{"compound": "cubic Rh", "space_group": "Fm-3m, No. 225", "system": "Al_Rh-N_i pair, supercell size: 108 sites", "method": "r²SCAN", "remark": "not checked against measurements", "binding energy (of the most stable configuration found, positive if they attract) [eV]": 0.117}
{"compound": "antipolar Pbca HfO₂ (001) slab in vacuum (6 cation layers)", "system": "Miller indices on a 10.0 × 5.2 × 5.0 Å lattice, bare, 1 Ti dopant(s) on Hf sites per 52 Å², dopants in the first cation plane", "method": "r2SCAN+rVV10", "remark": "this method missed its lab check", "segregation energy from the film's middle (negative if favorable) [eV per Ti]": -1.098}